amorphous InGaZnO4 of low density (5.24 g/cm³), O atom (neighbours Ga at 1.87 Å (which has 4 O), Ga at 1.89 Å (4 O), Zn at 1.96 Å (4 O)), defect-free, quenched sample 2, 1 eV broadening, energy scale calibrated to ZnO's measured peak; r²SCAN with a full core hole (remark: such values missed their lab check; a learned potential made the glass); O K-edge absorption onset at a cross section of 0.25 Mb 532.55 eV; centre of gravity of the oxygen K-edge X-ray absorption spectrum over 528–548 eV 539.05 eV; photon energy of the 1st of 3 absorption maxima at the oxygen K edge 534.4 eV; absorption peak position E$_{peak}$ at the O K edge (peak 2 of 3) 539.6 eV; O K-edge photoabsorption peak location (no. 3 of 3) 542.2 eV